crystal, symmetry, functional, remark, result
"Pnnm FeP2 (101) covered by Pnma SrHfO3 (101), coincidence cell 2", -, r2SCAN+rVV10, -, work of separation 1.66 J m⁻²; minimum interfacial distance 1.72 Å; interface dipole Δ -1.27 eV
Fm-3m Al (100)/Fm-3m CaSe (100) contact, -, r2SCAN+rVV10 with HSE06 band edges, this method failed a lab check: a barrier's change between two metals on one substrate, electron injection barrier 1.14 eV; hole injection barrier 1.71 eV
P63/mmc NbSe2(0001) on I4/mmm SnF4(001), -, r2SCAN+rVV10, this method failed a lab check: work of separation, work of separation 0.213 J m⁻²
P63/mmc Ho (0001) covered by P-3m1 TiSe2 (0001), -, r2SCAN+rVV10, -, work of separation 3.10 J m⁻²; minimum interfacial distance 2.89 Å; interfacial contact potential 2.22 eV
Fm-3m SnTe(100) on Fm-3m PbTe(100), -, r2SCAN+rVV10 with HSE06 band edges, -, VBO (SnTe relative to PbTe) 0.596 eV; CBO (SnTe relative to PbTe) 0.465 eV
pyrochlore yttrium hafnate, -, r2SCAN, -, ρ_calc 7.51 g cm⁻³; signed distance to the hull of all other phases (positive above) 34 meV atom⁻¹; cohesive energy (E_coh) 7.55 eV/atom
film of I41/amd HfSiO4 (100) on F-43m InP (110), -, r2SCAN+rVV10 with HSE06 band edges, -, VBO (HfSiO4 relative to InP) -3.45 eV; CBO (HfSiO4 relative to InP) 2.46 eV
film of I-42d ZnGeAs2 (110) on Cc Cu2GeSe3 (010), -, r2SCAN+rVV10 with HSE06 band edges, -, VBO (ZnGeAs2 relative to Cu2GeSe3) -0.0918 eV; CBO (ZnGeAs2 relative to Cu2GeSe3) 0.446 eV
Zn2GaTi2N5, "Cc, #9", r2SCAN, -, modulus of rigidity 68 GPa; Young's modulus E 182 GPa
In0.75Ga0.25As/GaAs0.0625Sb0.9375 on AlAs0.25Sb0.75(001), -, HSE06 with spin–orbit coupling, -, CBO (GaAs0.0625Sb0.9375 relative to In0.75Ga0.25As) 0.835 eV; VBO (In0.75Ga0.25As relative to GaAs0.0625Sb0.9375) -0.563 eV; calculated band gap Eg of In0.75Ga0.25As 0.319 eV; calculated band gap Eg of GaAs0.0625Sb0.9375 0.592 eV
W2NiC3, R3m, r2SCAN, -, volume per atom 10 Å3/atom
P63/mmc Ru(0001) on P42/mnm MgF2(101), -, r2SCAN+rVV10, -, minimum interfacial distance 2.26 Å; interface dipole Δ 0.588 eV
TaPtBe, "Pnma, #62", r2SCAN, -, B0 239 GPa
Mg2Zn2InNS4, "Pca21, #29", "HSE06 with spin-orbit coupling where it matters, at 300 K", -, n-type DOS effective mass md* at the HSE06 level 0.40 mₑ
R-3m B6As (01-12) covered by Im-3m Fe (110), -, r2SCAN+rVV10, -, minimum interfacial distance 2.02 Å; interface dipole Δ 0.377 eV
Fm-3m Ca(100) on I-42m Cu2HgGeS4(001), -, r2SCAN+rVV10 with HSE06 band edges, this method failed a lab check: a barrier's change between two metals on one substrate, electron injection barrier 0.0186 eV; hole injection barrier 1.06 eV
"P63/mmc PtSb (10-11)/Fm-3m MgO (100) contact, coincidence cell 2", -, r2SCAN+rVV10 with HSE06 band edges, this method failed a lab check: a barrier's change between two metals on one substrate, electron injection barrier 4.01 eV; hole injection barrier 2.68 eV
I4/m Nb5Se4(110) on Fm-3m MgSe(100), -, r2SCAN+rVV10 with HSE06 band edges, this method failed a lab check: a barrier's change between two metals on one substrate, electron injection barrier 0.594 eV; hole injection barrier 1.94 eV
"P-3m1 MgI2 (0001) covered by P42/mnm TaO2 (100), coincidence cell 2", -, r2SCAN+rVV10, -, minimum interfacial distance 3.29 Å; interface dipole Δ 0.115 eV
Pm-3m HoRh(110) on F-43m BAs(110), -, r2SCAN+rVV10 with HSE06 band edges, this method failed a lab check: a barrier's change between two metals on one substrate; 4f levels left out, electron injection barrier 0.958 eV; hole injection barrier 0.796 eV
film of Fm-3m NaBr (100) on F-43m AgI (100), -, r2SCAN+rVV10 with HSE06 band edges, -, VBO (NaBr relative to AgI) -1.79 eV; CBO (NaBr relative to AgI) 1.28 eV
V(110) on NaTaO3(120) (orthorhombic perovskite structure), -, r2SCAN+rVV10, this method failed a lab check: a work of adhesion's change between two substrates, "work of separation 2.11 J m⁻²; effective work of adhesion min(W_sep, 2γ_metal) 2.11 J m⁻²; Young–Dupré contact angle 106 deg"
"In0.125Al0.6875Ga0.1875N/InxGa1−xN (x = 0.375), (0001) orientation, at the in-plane lattice constant of In0.1875Ga0.8125N", -, HSE06 with spin–orbit coupling, -, CBO (In0.375Ga0.625N relative to In0.125Al0.6875Ga0.1875N) -1.23 eV; calculated band gap Eg of In0.375Ga0.625N 1.88 eV
P63/mmc CuAlO2 (10-10) covered by Fm-3m LiH (100), -, r2SCAN+rVV10, -, work of separation 0.633 J m⁻²; minimum interfacial distance 1.85 Å; interface dipole Δ -0.697 eV
film of Fm-3m NaBr (100) on P63/mmc InSe (0001), -, r2SCAN+rVV10 with HSE06 band edges, -, VBO (NaBr relative to InSe) -1.15 eV; CBO (NaBr relative to InSe) 3.07 eV
Fm-3m NaCl(100) on I-42m Cu2CdGeTe4(001), -, r2SCAN+rVV10, -, work of separation 0.230 J m⁻²; minimum interfacial distance 2.42 Å; interface dipole Δ -0.372 eV
F-43m CdTe (110) covered by I-42m Zr3GeO8 (101), -, r2SCAN+rVV10, -, work of separation 0.713 J m⁻²; minimum interfacial distance 2.21 Å
C2/c SrAl4O7 (110) covered by Fd-3m Ge (111), -, r2SCAN+rVV10, -, work of separation 1.29 J m⁻²; minimum interfacial distance 1.88 Å; interface dipole Δ 1.86 eV
R3m MoS2 (0001) covered by P63/mmc Co (0001), -, r2SCAN+rVV10, this method failed a lab check: work of separation, work of separation 1.17 J m⁻²
P42/mnm GeO2 (110) covered by Fm-3m Pb (110), -, r2SCAN+rVV10, this method failed a lab check: work of separation, work of separation 0.754 J m⁻²
Pnma NaMgF3(001) on Pnma YFeO3(100), -, r2SCAN+rVV10 with HSE06 band edges, -, VBO (NaMgF3 relative to YFeO3) -4.01 eV; CBO (NaMgF3 relative to YFeO3) 1.97 eV
TiC (110) (rock salt structure)–In (101) interface, -, r2SCAN+rVV10, -, interfacial distance 2.02 Å